TiNb2Zn6 in P6/mmm, hexagonal was studied in DFT (r2SCAN), where its interband ε_2 at 0.5 eV equals 44, its interband ε_2 at 0.75 eV equals 35, its interband ε_2 at 1 eV equals 28, its interband ε_2 at 1.25 eV equals 27, its interband ε_2 at 1.5 eV equals 27 and its interband ε_2 at 2 eV equals 21.
Na2MgIn in F-43m, cubic was studied in DFT (r2SCAN), where its Drude plasma frequency equals 4.97 eV, its rms Fermi velocity ⟨v_F²⟩^(1/2) equals 7.67 ×10⁵ m/s and its product of resistivity and mean free path equals 16.0 ×10⁻¹⁶ Ω m².
NaAtBr2 in R-3m, rhombohedral was studied in r2SCAN+rVV10, where its electron effective mass m* equals 0.43 m_e.
Within r2SCAN+rVV10, 1T-ZrS2 in P-3m1, trigonal is found to have an electron effective mass m* of 0.73 m_e.